Simulation summary

HSE06 ΔSCF on r2SCAN+rVV10 geometries gives an F atom (in F4Mo; bonded to Mo; F-Mo 1.86 Å) of reacted MoF6 (split into F4Mo (on Hf and O) and 2 × F (on Hf)) on bare monoclinic HfO2(001) (coverage 0.95 per nm²) (remark: its lab check passed, but had no case like this; the surface is metastable, as it has a lower form; other products may be lower) a F 1s BE (vs. E_vac of the adsorbate-free surface, one-point calibration to experiment) of 690.77 eV.